1. bare Ru(0001), surface Ru atom (bonded to 9 Ru, and to Ti and Br of the adsorbate; level with the adsorbate-free surface's top heavy atom; one of 4 alike) beside intact adsorbed TiBr4, coverage 0.99 per nm²: r²SCAN ΔSCF on r²SCAN+rVV10 geometries (remark: its lab check passed, but had no case like this; partly dissociated, with a bond stretched by over 18%) Ru 3d5/2 core-level binding energy relative to EF (calibrated against one experimental peak) 279.74 eV, ΔEB(Ru 3d5/2) relative to the substrate line -0.25 eV, Ru 3d5/2 BE shift from the substrate line (initial-state part only) -0.31 eV, ΔBE_final(Ru 3d5/2) vs. substrate peak 0.06 eV